Computed values

Q: What does SCAN+rVV10 give for ordered Mg0.75Zn0.125Hg0.125Se0.75Te0.25 in Cm, monoclinic?
A: The energy relative to the composition-weighted average of Mg3ZnSe3Te and Mg3HgSe3Te in their Pm forms is -0.27 meV per atom.